DFT results

r2SCAN on HSE06 geometries run on ordered Hf₀.₅Zr₀.₅O₂ in Pc, N substituting for O neighboring Ga substituting for Hf, polar orthorhombic phase, Hf and Zr in alternate (001) planes, charge +1, spin 1/2, on the O site with 2 Hf and 1 Zr at a mean 2.11 Å, about C1 symmetry, nucleus: Zr with 7 O at 2.04 to 2.31 Å, 3.08 Å from the atom with the most spin (remark: the isotropic part is numerically unsure by about 3 MHz; the isotropic part lacks core polarization; in a test radical the isotropic part was over 25% off the all-electron value) finished: ⁹¹Zr Fermi contact term A_iso = -18.4 MHz
hybrid DFT (HSE06) run on monoclinic zirconium oxide, Ta substituting for Zr neighboring Cl substituting for O, charge -1, spin 1/2, on the O site with 3 Zr at a mean 2.09 Å, about C1 symmetry, nucleus: Zr with 6 O at 2.03 to 2.26 Å and 1 Cl at 2.60 Å, 3.64 Å from the atom with the most spin (remark: hardly checked against measurements for such a metal; this charge is never the stable one; the isotropic part is numerically unsure by about 3 MHz; the isotropic part lacks core polarization) finished: ⁹¹Zr Fermi contact term A_iso = -13.9 MHz